Simulation summary

| Crystal | Symmetry | System | Theory | Remark | E_vac − E_VBM [eV] |
|---|---|---|---|---|---|
| BP | P63/mmc | sheet, 3 layers | PBE | - | 5.07 |
| Na2O | Fm-3m | (111) surface, 19.2 Å film | LDA | - | 3.40 |
| NNaO2 | Imm2 | (110) surface, 14.8 Å film | PBEsol | - | 5.65 |
| Cd2HgS2Se | P3m1 | (11-20) surface, 6.4 Å film | PBE | - | 5.69 |
| Ge2SeTe | - | nanosheet | PBE | - | 4.35 |
| BiGeSbTe4 | Pm | nanosheet, 1 layer | RPBE | doubtful | 4.47 |
| Cd3S5Zn2 | Cm | (010) surface, 6.0 Å film | PBEsol | - | 6.00 |
| Ba2K5Sb3 | I4/mmm | (100) surface, 11.6 Å film | r2SCAN+D3(BJ)-ATM | - | 2.50 |
| C2K2Pt | P-3m1 | (11-20) surface, 5.1 Å film | HSE06@PBE | - | 2.00 |
| BaBiO2Cl | Cmcm | (100) surface, 8.7 Å film | HSE06 | - | 5.28 |
| AsGaIn4P4 | Cm | (010) surface, 6.2 Å film | PBE+D3(BJ) | - | 5.06 |
| AlGa2PAs2 | Imm2 | (100) surface, 8.0 Å film | revPBE | - | 5.14 |